Task: estimate the r2SCAN meta-GGA result for trigonal Hf₂TiC₃ [#164].
Answer: hafnium electric field gradient (V_zz) 1.21 ×10²¹ V/m², EFG asymmetry parameter η at the Hf site 0.00, Hf NQCC (absolute value) 98.9 MHz, frequency of the uppermost Hf NQR line 21.2 MHz, titanium electric field gradient (V_zz) -0.43 ×10²¹ V/m² and EFG asymmetry parameter η at the Ti site 0.00